With PBEsol on HSE06 geometries, we obtain for a F interstitial defect in GaN (charge 0, spin 1/2, about Cs symmetry, nucleus: Ga with 4 N at 1.95 Å, 1.95 Å from the atom with the most spin, mean of 2 alike) (remark: this charge is never the stable one; the isotropic part lacks core polarization) a Fermi contact term for ⁶⁹Ga of -61.2 MHz and an axial hyperfine coupling constant b of ⁶⁹Ga (with A∥ = a + 2b) of -1.19 MHz.